Simulation summary

We ran HSE06//r2SCAN+rVV10 on initially bare (110)-oriented rutile TiO2 after replacement of 2.6 × 10¹⁴ O atoms/cm² with 2 Br per atom removed (1.15 nm² cell) (remark: a rebuilt layer, which a real surface needn't reach; sensitive to the slab's thickness) and found that its E_vac(modified) − E_vac(unmodified), each relative to the potential deep in the slab is 0.81 eV. We ran HSE06 (partly with r2SCAN force constants) + T-matrix and Boltzmann transport on Zr incorporated on the Mg sublattice in magnesium oxide (Fm-3m, #225) (charge +2, no free-carrier scattering, 1e20 defects/cm³) (remark: the same calculation in r2SCAN missed its lab check on dopants that give free carriers; the defect's scattering is probably a little low) and found that its mean phonon scattering rate at 2 THz due solely to defect-induced IFC changes is 0.083 ns⁻¹, its mean phonon scattering rate at 3 THz due solely to defect-induced IFC changes is 0.65 ns⁻¹, its mean phonon scattering rate at 4 THz due solely to defect-induced IFC changes is 2.2 ns⁻¹, its mean phonon scattering rate at 6 THz due solely to defect-induced IFC changes is 12 ns⁻¹, its mean phonon scattering rate at 8 THz due solely to defect-induced IFC changes is 95 ns⁻¹ and its mean phonon scattering rate at 12 THz due solely to defect-induced IFC changes is 200 ns⁻¹.